Simulation summary

crystal	symmetry	system	method	remark	result
cubic aluminum arsenide (AlAs)	F-43m	intrinsic-type stacking fault on the (111) plane, repeat distance 46 Å	r2SCAN meta-GGA	not checked against measurements; a shift away from the gap comes only from the repetition	calculated bandgap narrowing -0.009 eV; VBM shift relative to the perfect crystal 0.024 eV; conduction band offset relative to the perfect crystal (positive upward) 0.033 eV
amorphous In-Zn oxide (In:Zn = 1:3)	-	O atom (bonded to 2 In and 2 Zn; 3.74 Å from the defect) at an O vacancy holding one H (charge +1; as H on metal; the missing O was bonded to 2 In and 2 Zn; nearest metals Zn at 1.8 Å, Zn at 2.3 Å, In at 2.5 Å, In at 2.6 Å and Zn at 2.8 Å)	r2SCAN meta-GGA	not checked against measurements; a learned potential made the glass; without the cell's charged background, about 0.2 eV higher per unit of positive charge; with the core hole its sign may differ	initial-state O 1s core-level shift (CLS) from the mean O binding energy in the defect-free film 0.40 eV; change in the atom's initial-state O 1s binding energy on introducing the defect 0.13 eV